Calculated properties

Q: What does PBEsol give for a Cu-on-Ag substitution (site 1 of 3) in Pt3Ag5 (R-3m) (1 in 20)?
A: The density of states within about 0.4 eV of the Fermi level is 0.437 states/eV per atom.

Task: estimate the HSE06 result for CdZn4SeTe4 (Imm2).
Answer: lattice constant a 4.348 Å, lattice constant b 21.64 Å, lattice constant c 6.152 Å, density 5.526 g/cm³, mean distance to the nearest neighbour 2.605 Å and shortest distance between two atoms 2.480 Å

Q: What does HSE06 give for the (10-10) MgLaAu4Zn2 surface (R-3m) (6.4 Å film)?
A: The density of states within about 0.2 eV of the Fermi level is 0.412 states/eV per atom.

Task: estimate the r2SCAN result for a neutral As vacancy in GaAl3P2As2 (Amm2) (32-atom cell, from the pure elements).
Answer: formation energy 4.24 eV

Q: What does r²SCAN+D3(BJ)+SOC give for the (010) η-AuSn4 surface (Ccce) (5.9 Å film) (remark: doubtful)?
A: The density of states within about 0.2 eV of the Fermi level is 0.452 states/eV per atom.

Q: What does PBEsol give for LaRu2Si2N (I4/mmm)?
A: The density of states within about 0.4 eV of the Fermi level is 0.387 states/eV per atom, the shear modulus (Hill average) is 63.73 GPa, the Young's modulus (Hill average) is 171.3 GPa, the elastic constant C11 is 248.8 GPa, the elastic constant C12 is 128.4 GPa and the elastic constant C13 is 156.5 GPa.

Task: estimate the rMS-RPBEl result for a Pb-on-vanadium substitution (site 2 of 2) in V2TiMoS8 (Pmm2) (1 in 4) (remark: doubtful: it includes the strain energy of another functional's geometry).
Answer: substitution energy 5.48 eV

Q: What does SG4 give for the (001) Zn2ZrGe2 surface (Cmcm) (9.5 Å film) (remark: doubtful: it includes the strain energy of another functional's geometry)?
A: The surface energy is 1.48 J/m².

Task: estimate the HSE06 result for the (010) AgCuNiSn surface (Ama2) (8.9 Å film) (remark: doubtful: it includes the strain energy of another functional's geometry).
Answer: surface energy 0.82 J/m²

Q: What does HSE06 give for Ga substituting for Al in MgAlNO (Pca21) (25% Ga)?
A: The lattice constant a is 5.543 Å, the lattice constant b is 6.374 Å, the lattice constant c is 5.094 Å, the mean distance from the doped site to its 4 nearest neighbours is 1.929 Å and the change in volume per atom is 1.448 %.

Task: estimate the N12 result for Hf2WAl3 (R-3m).
Answer: volume 17.2 Å³ per atom

Q: What does r2SCAN give for a (110)-oriented film of CaHg (about 10 Å thick)?
A: The work function is 3.25 eV.